Al5BaCuNi (No. 44)
functional: r2SCAN
Ni–Al nearest-neighbor distance: 2.28 Å
Cu–Al nearest-neighbor distance: 2.36 Å
Ba–Cu nearest-neighbor distance: 3.38 Å

NbRh (No. 51)
functional: r2SCAN
density ρ: 10.3 g/cm3

AgF6InK (No. 5)
functional: HSE06
highest Ag on-site moment magnitude within atom-centered spheres: 0.64 Bohr magnetons

C15H16N4O2 (No. 2)
functional: r2SCAN+rVV10
computed VBM–CBM gap: 3.4 eV

Al3PtY2 (No. 194)
functional: r2SCAN
ΔHf: -0.9 eV per atom

Cl6CrCs2Pb (No. 87)
functional: r2SCAN+U+rVV10
total magnetic moment per atom: 0.0 Bohr magnetons per atom

C3Hf4MoN2 (No. 166)
functional: r2SCAN
ΔHf: -1.2 eV per atom

MoSe2Te6W3 (No. 156)
functional: r2SCAN+rVV10
shear modulus μ: 33.3 GPa
elastic modulus (E): 79.5 GPa
ν: 0.19
density ρ: 8.94 g/cm3
bulk modulus (K): 35.5 GPa
AU: 2.5